Mo3Si (Pm-3n), V migration by the vacancy mechanism, on Mo's site, paired with a vacancy of Mo by r2SCAN (remark: this method missed its lab check) → E_a for diffusion at constant c_v 3.07 eV
hexagonal ZrB₂ (zirconium diboride) (P6/mmm), vacancy-assisted osmium migration, Zr-site substitutional–vacancy pair, vacancy also on the Zr site by RPBE on r²SCAN geometries (remark: the same calculation in r2SCAN missed its lab check; may not be converged with the cell's size) → E_a for diffusion at constant c_v 4.25 eV
cubic AuAl₂ (purple gold) (Fm3̄m), vacancy-assisted germanium migration, Al-site substitutional–vacancy pair, vacancy also on the Al site by PBEsol on r²SCAN geometries (remark: the same calculation in r2SCAN missed its lab check) → E_a for diffusion at constant c_v 0.73 eV
orthorhombic Mo₂C (dimolybdenum carbide) (Pbcn), vacancy-assisted calcium migration, on the Mo site, paired with a V_Mo, axes a < c < b by optB86b-vdW on r²SCAN geometries (remark: the same calculation in r2SCAN missed its lab check) → E_a for diffusion at constant c_v 2.43 eV
hexagonal TaB₂ (tantalum diboride) (P6/mmm), vacancy-assisted magnesium migration, Ta-site substitutional–vacancy pair, vacancy also on the Ta site by RPBE on r²SCAN geometries (remark: the same calculation in r2SCAN missed its lab check; a structure wasn't relaxed in its final electronic state) → E_a for diffusion at constant c_v 6.21 eV
orthorhombic MoN (molybdenum mononitride) (Pnma), vacancy-assisted rhodium migration, replacing molybdenum, paired with a molybdenum vacancy, with b < c < a by optB86b-vdW on r²SCAN geometries (remark: the same calculation in r2SCAN missed its lab check; the perfect host can distort, which makes this less sure) → E_a for diffusion at constant c_v 2.57 eV
cubic HfC (hafnium monocarbide) (Fm3̄m), vacancy-assisted zirconium migration, Hf-site substitutional–vacancy pair, vacancy also on the Hf site by optB86b-vdW on r²SCAN geometries (remark: the same calculation in r2SCAN missed its lab check; a lower path may be missing) → E_a for diffusion at constant c_v 4.76 eV
cubic RuTi (Pm3̄m), vacancy-assisted potassium migration, Ti-site substitutional–vacancy pair, vacancy also on the Ti site by PBEsol on r²SCAN geometries (remark: the same calculation in r2SCAN missed its lab check; may not be converged with the cell's size; an upper bound) → E_a for diffusion at constant c_v 2.69 eV
cubic RhAl (rhodium aluminide) (Pm3̄m), vacancy-assisted copper migration, Rh-site substitutional–vacancy pair, vacancy also on the Rh site by RPBE on r²SCAN geometries (remark: the same calculation in r2SCAN missed its lab check; an upper bound) → E_a for diffusion at constant c_v 3.06 eV
tetragonal Ru₂Al₃ (I4/mmm), vacancy-assisted osmium migration, Al-site substitutional–vacancy pair, vacancy also on the Al site by RPBE on r²SCAN geometries (remark: the same calculation in r2SCAN missed its lab check; an upper bound) → E_a for diffusion at constant c_v 0.36 eV
hexagonal TiB₂ (titanium diboride) (P6/mmm), vacancy-assisted gold migration, Ti-site substitutional–vacancy pair, vacancy also on the Ti site by PBEsol on r²SCAN geometries (remark: the same calculation in r2SCAN missed its lab check; may not be converged with the cell's size; an upper bound) → E_a for diffusion at constant c_v 4.87 eV
WC (P-6m2), Zn migration by the vacancy mechanism, on C's site, paired with a vacancy of C by PBEsol on r²SCAN geometries (remark: the same calculation in r2SCAN missed its lab check) → E_a for diffusion at constant c_v 2.35 eV
hexagonal MoC (molybdenum monocarbide) (P6̄m2), vacancy-assisted iridium migration, C-site substitutional–vacancy pair, vacancy also on the C site by r2SCAN (remark: this method missed its lab check; may not be converged with the cell's size; an upper bound) → E_a for diffusion at constant c_v 2.02 eV
hexagonal Ti₂AlN (P6₃/mmc), vacancy-assisted lanthanum migration, Al-site substitutional–vacancy pair, vacancy also on the Al site by RPBE on r²SCAN geometries (remark: the same calculation in r2SCAN missed its lab check) → E_a for diffusion at constant c_v 0.09 eV
cubic NbC (niobium(IV) carbide) (Fm3̄m), vacancy-assisted yttrium migration, Nb-site substitutional–vacancy pair, vacancy also on the Nb site by RPBE on r²SCAN geometries (remark: the same calculation in r2SCAN missed its lab check; the ideal crystal is unstable in this method) → E_a for diffusion at constant c_v 4.74 eV
cubic PtAl₂ (platinum dialuminide) (Fm3̄m), vacancy-assisted rhodium migration, Al-site substitutional–vacancy pair, vacancy also on the Al site by optB86b-vdW on r²SCAN geometries (remark: the same calculation in r2SCAN missed its lab check) → E_a for diffusion at constant c_v 1.07 eV
cubic ZrN (zirconium mononitride) (Fm3̄m), vacancy-assisted cadmium migration, N-site substitutional–vacancy pair, vacancy also on the N site by optB86b-vdW on r²SCAN geometries (remark: the same calculation in r2SCAN missed its lab check) → E_a for diffusion at constant c_v 3.29 eV
cubic RuAl (ruthenium aluminide) (Pm3̄m), vacancy-assisted tungsten migration, starting from an W_Ru–V_Ru pair, whose minimum-energy arrangement puts W on the Al sublattice by r2SCAN (remark: this method missed its lab check; an upper bound) → E_a for diffusion at constant c_v 1.77 eV
cubic TiN (titanium mononitride) (Fm3̄m), vacancy-assisted bismuth migration, Ti-site substitutional–vacancy pair, vacancy also on the Ti site by PBEsol on r²SCAN geometries (remark: the same calculation in r2SCAN missed its lab check) → E_a for diffusion at constant c_v 3.23 eV
trigonal W₂C (tungsten semicarbide) (P3̄1m), vacancy-assisted yttrium migration, W-site substitutional–vacancy pair, vacancy also on the W site by RPBE on r²SCAN geometries (remark: the same calculation in r2SCAN missed its lab check) → E_a for diffusion at constant c_v 2.85 eV
hexagonal HfB₂ (hafnium diboride) (P6/mmm), vacancy-assisted aluminum migration, Hf-site substitutional–vacancy pair, vacancy also on the Hf site by optB86b-vdW on r²SCAN geometries (remark: the same calculation in r2SCAN missed its lab check; may not be converged with the cell's size; an upper bound; a lower path may be missing) → E_a for diffusion at constant c_v 5.33 eV